formula; space group; case; method; remark; result; lab value
Hf3N4; Fd-3m, No. 227; -; DFT (PBE); -; "polycrystalline shear modulus in the Voigt-Reuss-Hill approximation 95.11 GPa; Young's modulus (Voigt–Reuss–Hill average) 248.6 GPa; elastic stiffness coefficient c11 312.6 GPa; elastic stiffness coefficient c12 165.1 GPa; elastic stiffness coefficient c44 112.8 GPa"; -
OsSi; Pm-3m, No. 221; -; DFT (PBEsol); -; "cell parameter a 2.934 Å; density 14.36 g/cm³; avg. NN distance rNN 2.541 Å"; a = 2.963 Å (CsCl type), density = 13.98 g/cm³ (CsCl type)
ordered Hf0.5Zr0.5O2; P-4m2, No. 115; -; DFT (PBE); -; ε(0) 137.9; Hf0.5Zr0.5O2 (alloy, Pca21): static permittivity = 33.66 (at 100 kHz, 12 nm ALD ferroelectric film between TiN electrodes, annealed at 500 °C, from butterfly-shaped voltage sweep, capacitance-voltage)
P2O3; P42/mcm, No. 132; -; r2SCAN meta-GGA; -; "density 3.367 g/cm³; avg. NN distance rNN 2.032 Å; cell parameter a 4.712 Å; c-axis length 4.883 Å; avg. NN distance at the P site (6 neighbors) 2.047 Å"; P2O3 (monoclinic, P21/m): density = 2.135 g/cm³
Ba2ZrPbO6; P4/mmm, No. 123; -; DFT (PBEsol); without LO-TO splitting; highest optical phonon frequency at Γ 693 1/cm; -
Hg4TeSe2S; P-42m, No. 111; -; Stillinger-Weber (force field); -; "elastic stiffness coefficient c44 22.31 GPa; Hill-averaged Poisson ratio 0.343; speed of sound (longitudinal, polycrystalline) 3.080 km s⁻¹; transverse acoustic velocity vT in polycrystalline form 1.506 km s⁻¹; Debye temperature (elastic) 164.6 K"; -
Mg2GeSiO6; R3, No. 146; -; MACE-MPA-0 (machine-learned potential); -; "elastic stiffness coefficient c44 85.22 GPa; Hill-averaged Poisson ratio 0.250; speed of sound (longitudinal, polycrystalline) 8.613 km s⁻¹; transverse acoustic velocity vT in polycrystalline form 4.976 km s⁻¹; Debye temperature (elastic) 775.1 K"; -
InScGaAlSe6; R3, No. 146; -; SevenNet-0 (machine-learned potential); -; "polycrystalline shear modulus in the Voigt-Reuss-Hill approximation 16.98 GPa; Young's modulus (Voigt–Reuss–Hill average) 46.95 GPa; elastic stiffness coefficient c11 95.31 GPa; elastic stiffness coefficient c12 60.96 GPa; elastic stiffness coefficient c13 47.71 GPa; elastic stiffness coefficient c33 96.61 GPa"; -
ordered W0.75Mo0.25S2; P-6m2, No. 187; +1.2% biaxial strain parallel to (0001); PBE+D3(BJ); -; "cell parameter a 3.190 Å; c-axis length 24.13 Å; density 7.057 g/cm³; avg. NN distance rNN 2.413 Å; min. Mo–1NN distance 2.408 Å; largest Mo–ligand distance in the first coordination shell 2.408 Å"; -
InGaAsP; Cm; -3% biaxial strain in the (010) plane, other dimensions held; WC; -; theoretical band gap Eg 0.33 eV; -
ordered Hf0.75Ti0.25O2; P-4m2, No. 115; using the Hf3ZrO8 cell parameters; r²SCAN0; -; theoretical band gap Eg 4.79 eV; -
SbBN2; Amm2, No. 38; -; r2SCAN meta-GGA; -; electronic density of states near the Fermi level (within about 0.4 eV) 0.363 states/eV per atom; -